DFT results

According to r2SCAN+SOC, negative charge carriers (e⁻) in aluminum monoselenide (AlSe) (space group P6_3/mmc, No. 194) has a maximum power factor per unit relaxation time (PF/τ) at room temperature of 14 ×10¹⁰ W/(m K² s), a maximum power factor per unit relaxation time (PF/τ) at 600 K of 38 ×10¹⁰ W/(m K² s) and a maximum power factor per unit relaxation time (PF/τ) at 900 K of 62 ×10¹⁰ W/(m K² s).

According to r2SCAN+SOC, negative charge carriers (e⁻) in Ba3SnO5 (space group I4/mcm, No. 140) has a maximum power factor per unit relaxation time (PF/τ) at room temperature of 2.8 ×10¹⁰ W/(m K² s), a maximum power factor per unit relaxation time (PF/τ) at 600 K of 7.6 ×10¹⁰ W/(m K² s) and a maximum power factor per unit relaxation time (PF/τ) at 900 K of 13 ×10¹⁰ W/(m K² s).

At the r2SCAN+SOC level, holes in CdZn4Te5 (space group P3m1) shows a maximum power factor per unit relaxation time (PF/τ) at room temperature of 2.0 ×10¹⁰ W/(m K² s), a maximum power factor per unit relaxation time (PF/τ) at 600 K of 6.5 ×10¹⁰ W/(m K² s) and a maximum power factor per unit relaxation time (PF/τ) at 900 K of 14 ×10¹⁰ W/(m K² s).

At the r2SCAN+SOC level, p-type carriers in Ba2CdB6O12 (space group R-3, No. 148) shows a maximum power factor per unit relaxation time (PF/τ) at room temperature of 16 ×10¹⁰ W/(m K² s), a maximum power factor per unit relaxation time (PF/τ) at 600 K of 21 ×10¹⁰ W/(m K² s) and a maximum power factor per unit relaxation time (PF/τ) at 900 K of 24 ×10¹⁰ W/(m K² s).

At the HSE06+SOC level, p-type carriers in anti-Ruddlesden-Popper Ba4Sb2O shows a maximum power factor per unit relaxation time (PF/τ) at room temperature of 4.3 ×10¹⁰ W/(m K² s), a maximum power factor per unit relaxation time (PF/τ) at 600 K of 9.4 ×10¹⁰ W/(m K² s) and a maximum power factor per unit relaxation time (PF/τ) at 900 K of 15 ×10¹⁰ W/(m K² s).

According to HSE06+SOC, holes in LiGeBO4 (space group I-4) has a maximum power factor per unit relaxation time (PF/τ) at room temperature of 32 ×10¹⁰ W/(m K² s), a maximum power factor per unit relaxation time (PF/τ) at 600 K of 41 ×10¹⁰ W/(m K² s) and a maximum power factor per unit relaxation time (PF/τ) at 900 K of 41 ×10¹⁰ W/(m K² s).

At the r2SCAN+SOC level, holes in Ge3Te2Se (space group P-3m1) (remark: The undoped crystal's own electrons and holes change the coefficient by 10 μV/K or more up to 10¹⁸ per cm³ at 300 K, up to 10¹⁹ at 600 K and up to 10²⁰ at 900 K, and the second set's often at heavier doping and lower temperature too. Those values hang on the gap, and on giving electrons and holes the same relaxation time. r2SCAN usually makes a gap too narrow. HSE06 gives these bands a gap of 0.29 eV) shows a (PF/τ)_max (300 K, abs(S) ≥ 100 μV/K) of 4.5 ×10¹⁰ W/(m K² s).

According to r2SCAN+SOC, negative charge carriers (e⁻) in InAsO3 (space group R3m, No. 160) has a maximum power factor per unit relaxation time (PF/τ) at room temperature of 2.9 ×10¹⁰ W/(m K² s), a maximum power factor per unit relaxation time (PF/τ) at 600 K of 8.0 ×10¹⁰ W/(m K² s) and a maximum power factor per unit relaxation time (PF/τ) at 900 K of 14 ×10¹⁰ W/(m K² s).